Computed values

Compound; Space group; Method; Shear modulus [GPa]; Young's modulus [GPa]
Ba3LaO4; C2/m; r2SCAN meta-GGA; 43; 110
AgInGeSe4; I-4; r2SCAN+rVV10; 18; 47